According to r2SCAN, In3GaP3Sb [Amm2] has a conduction-band effective mass of 0.06 m_0. According to GLLB-SC, Mg3Cd2ZnTe6 [P-4m2, #115] has a conduction-band effective mass of 0.16 m_0. According to r2SCAN, 2H-copper aluminum oxide [P63/mmc, #194] (biaxially strained by +1.5% in the (10-10) plane) has a conduction-band effective mass of 0.68 m_0. At the PBEsol level, NaGaP [C2/m, #12] shows a conduction-band effective mass of 0.15 m_0.